Computed values

formula	symmetry	functional	energy above the hull (EAH) [meV/atom]	cohesive energy [eV/atom]	ρ_calc [g/cm³]
monoclinic C15H8BrCl2FO	Pc, #7	r2SCAN+rVV10	278	5.18	1.80
monoclinic C5H5AgO4	P21, #4	r2SCAN+rVV10	205	4.86	2.68